[r2SCAN meta-GGA] InGaZnO4 (amorphous), 24 In atoms, sample 6, generated by quenching, no defect introduced (remark: not checked against measurements; a learned potential made the glass): mean initial-state ΔE_B(In 1s) for the 7 sites with In–O coordination number 5 (zero at the mean of all In sites) = 0.22 eV, mean initial-state ΔE_B(In 1s) for the 16 sites with In–O coordination number 6 (zero at the mean of all In sites) = -0.13 eV
[TASK] Ge on Si's site near the interface of amorphous SiO2 on amorphous InGaZnO4 (model 2), 2.5 Å into the amorphous SiO2 from interface 1 (remark: one site in one model; shallow levels aren't counted): most stable charge state over the full E_F range of the a-InGaZnO4 bandgap = 0.00 e
[PBE0-D3(BJ)] gaseous BiMe2(NH2): magnitude of the dipole moment = 1.40 D, highest occupied molecular orbital eigenvalue, ε_HOMO = -6.76 eV, theoretical HOMO-LUMO energy gap = 6.30 eV, ZPE = 253.4 kJ/mol, entropy at 298 K and standard pressure = 381 J/(mol K), harmonic frequency of the strongest IR band = 506 cm⁻¹
[transition-state theory on optB88-vdW//r²SCAN+rVV10] clean (0001) surface of ruthenium, reaction HfI4 → HfI3* + I* at a full inhibitor layer of acetic acid (bound by AcOH → C2H3O2* + ½ H2; 7.6 per nm²), less one molecule per cell,, cell footprint 1.57 nm², gas pressure set to 10 Pa (remark: not checked against measurements; from a constrained structure, not a true saddle; the top may be a constrained point on the way into the layer; with estimated vibrations): log10 of the net rate per site in s⁻¹ at 150 °C, ignoring competing reactions = -4.0, log10 of the net rate per site in s⁻¹ at 250 °C, ignoring competing reactions = -3.4, log10 of the net rate per site in s⁻¹ at 350 °C, ignoring competing reactions = -2.9
[HSE06 hybrid DFT] low quartz (SiO2), F-for-O substitution neighboring a F-for-O substitution, charge -1, spin 1/2, about C1 symmetry, nucleus: Si with 1 F at 1.65 Å, 2 O at 1.70 Å and 1 Si at 2.35 Å, part of the defect and with the most spin (remark: this charge is never the stable one; the isotropic part lacks core polarization): isotropic hyperfine constant a(²⁹Si) = -584 MHz, ²⁹Si anisotropic HFCC A_aniso (A∥ = A_iso + 2A_aniso) = -41.5 MHz
[LDA on r²SCAN+rVV10 geometries] wurtzite AlN(0001) capacitor with shorted NbN(110) electrodes, 8-cation-layer monodomain film, abrupt interfaces, NaCl-type NbN strained to match (remark: the same calculation in HSE06 missed its lab check): electron barrier height for polarization directed away from the interface = 2.63 eV, Schottky barrier for electrons Φ_Bn (P toward the contact) = 1.97 eV, hole Schottky barrier height with polarization pointing away from the interface = 1.67 eV, Φ_p (P pointing toward the interface) = 2.33 eV
[ωB97M-V/SMD//B3LYP-D4 with no outer waters] aqueous [Sn(H3SiO4)(OH)3(H2O)2], distorted octahedral, singlet, ligand bound by 1 O, protonated at O ×3; ligand, in any protonation state: silicate: highest occupied MO energy = -10.896 eV, E_LUMO (possibly a diffuse state) = 0.203 eV, gas-to-solution transfer energy (continuum solvent model) = -180.5 kJ/mol, total dipole μ_tot = 9.44 D
[r2SCAN meta-GGA] In2O3 (amorphous), O atom (bonded to 3 In; 3.03 Å from the defect) at an O vacancy holding two H (charge 0; as two H on metals; the missing O was bonded to 4 In; nearest metals In at 2.0 Å, In at 2.2 Å, In at 2.3 Å, In at 2.6 Å and In at 3.7 Å) (remark: not checked against measurements; a learned potential made the glass; with the core hole its sign may differ): O 1s binding energy shift without final-state effects, relative to the O average in the defect-free film = 0.09 eV, initial-state contribution to the O 1s binding energy shift, referenced to the same atom with no defect present = 0.10 eV
[r²SCAN+rVV10//rev-vdW-DF2] the reaction CH3N* → CH2N* + H* on Al/Co-terminated CoAl(110) (remark: not checked against measurements; the slab's lower magnetic state isn't used): ΔE_rxn (species adsorbed separately) = -0.58 eV
[rev-vdW-DF2//r²SCAN+rVV10] OH-terminated amorphous HfO2 (6.7 OH nm⁻²), reaction O-H* + ZrCp(NMe2)3 → O-Zr(C5H5)(NMe2)2* + HNMe2 (ZrCp(NMe2)3 = (cyclopentadienyl)tris(dimethylamido)zirconium), 1.19 nm² periodic slab model (remark: not checked against measurements; one patch of a glass that a learned potential made): energy change of reaction from isolated reactants to adsorbed products = -1.32 eV, reaction energy between isolated reactants and isolated products = -0.89 eV, overall reaction energy, separated reactants to separated products (annealed surface) = -1.01 eV, desorption energy of the gaseous by-product = 0.43 eV
[r²SCAN+rVV10] clean Si(001)-2×1, reaction SiCl2(g) → SiCl2* (addition to dangling bonds; the Si atom bridges the two sites) at neighbouring atoms of two dimers in one row (bare Si and bare Si), 2.36 nm² cell (remark: this method missed its lab check on barriers; a state with two lone dangling bonds may have a lower, spin-polarized form; no saddle was found): barrier height with respect to the start of the path = 0.00 eV
[scalar-relativistic r²SCAN] neutral Na atom interacting with a neutral As atom in vacuum, lowest-lying electronic state obtained: ε_HOMO(R = 0.2 Å) = -4.12 eV, ε_HOMO(R = 0.25 Å) = -3.77 eV, ε_HOMO(R = 0.3 Å) = -4.10 eV, ε_HOMO(R = 0.35 Å) = -4.92 eV, ε_HOMO(R = 0.4 Å) = -6.39 eV, ε_HOMO(R = 0.45 Å) = -5.98 eV
[PBEsol ΔSCF on r²SCAN+rVV10 geometries] (0001) face of hexagonal-phase La2O3 after hydroxylation, with OH at an areal density of 10.0 nm⁻², surface O atom (bonded to H and 3 La; 0.3 Å below the surface's top heavy atom; one of 10 alike) (remark: its lab check passed, but had no case like this; one of several forms of this termination; the surface is metastable, as it has a lower form; a little less sure, as it converged slowly): O 1s CEBE (vs. vacuum, calibrated to one measured line) = 534.68 eV
[r²SCAN-D4//ωB97X-D3(BJ)] cleavage of the Ti(NH2)3–Cl bond in gas-phase TiCl(NH2)3 (remark: not checked against measurements): bond dissociation energy at 0 K = 4.73 eV
[PBE0-D3(BJ)//ωB97X-D3(BJ)] gas-phase negative ion formation via e⁻ + CH2(SiCl3)2 → SiCl3CHSiCl3⁻ + H, parent molecule: bis(trichlorosilyl)methane (remark: not checked against measurements): thermodynamic energy threshold E_thr at 0 K = 0.77 eV
[optB88-vdW//r²SCAN+rVV10] clean (100)-oriented TiN surface, reaction [C6H6N]* + MoO2Cl2 → Cl* + [C6H6N]MoO2Cl at a full inhibitor layer of aniline (bound by aniline → C6H6N* + ½ H2; 4.5 per nm²), 1.78 nm² periodic slab model (remark: not checked against measurements; from a constrained structure, not a true saddle; the top may be a constrained point on the way into the layer): apparent barrier (transition state vs. separated reactants) = 1.09 eV
[r²SCAN+rVV10//rev-vdW-DF2] reaction cyclo[CH(SiH)CHCHCHCH]* → (Cp)* + SiH* on Sc/Si-terminated ScSi(010) (axes c < a < b) (remark: not checked against measurements; the program warned about an electronic state): ΔE_rxn (species adsorbed separately) = -1.44 eV
[detailed balance with unit sticking on optB88-vdW//rev-vdW-DF2] HMe-amd adsorbed on Co(0001), HMe-amd: N,N'-dimethylacetamidine (remark: the same calculation in rev-vdW-DF2 missed its lab check on binding energies): log₁₀ of the desorption rate coefficient in s⁻¹ at 200 °C = 3.9, log₁₀ of the desorption rate coefficient in s⁻¹ at 300 °C = 6.6, log₁₀ of the desorption rate coefficient in s⁻¹ at 400 °C = 8.5
[HSE06 hybrid DFT] 4H-SiC, Er-for-Si substitution, Wyckoff 2a site, 4-fold coordinated by C, mean neighbour distance 1.88 Å (remark: not checked against measurements): highest stable charge state = 1 e, lower limit of the stable charge states = -1 e
[DFT (PBEsol)] surface-hydroxylated α-Al2O3(0001) with bridge-bonded OH at an areal density of 15.3 nm⁻², band of the Hf-O stretch of O bonded to C and Hf (one mode per cell) at the reacting site after the step O-H* + Hf(MeCp)2Me(OMe) → O-Hf(MeCp)2(OMe)* + CH4, slab model with a cell area of 1.4 nm² (remark: not checked against measurements; the product may have lower forms; less sure, as it couples to atoms that were held; rough, from few k-points): in-plane infrared intensity I_x + I_y per cell = 55 km/mol
[detailed balance with unit sticking on optB88-vdW//rev-vdW-DF2] atomic F on Mo(321) (remark: the same calculation in rev-vdW-DF2 missed its lab check on binding energies): log₁₀ of the desorption rate coefficient in s⁻¹ at 200 °C = -46.6, log₁₀ of the desorption rate coefficient in s⁻¹ at 300 °C = -35.9, log₁₀ of the desorption rate coefficient in s⁻¹ at 400 °C = -28.4
[ωB97X-D3(BJ)] gaseous MgHCl⁻, doublet, anion of: chlorohydridomagnesium: Mg–H separation = 1.780 Å, Mg–Cl separation = 2.325 Å, chlorine–magnesium–hydrogen angle = 118 °
[ωB97M(2)//PBE0-D3(BJ)] gas-phase reaction ZrI3 → ZrI2 + I (remark: not checked against measurements; a ground state's spin is unsure): bond strength as the dissociation enthalpy at T = 298 K = 361.0 kJ/mol
[r2SCAN meta-GGA] tetragonal HfSiO4 (I4_1/amd), B-for-Si substitution, charge -1, D2d symmetry, local vibrational mode: the highest of 3, in a phonon gap (remark: its lab check passed, but had no case like this): Δω_harm (¹¹B→¹⁰B at defect B) = 30.1 cm⁻¹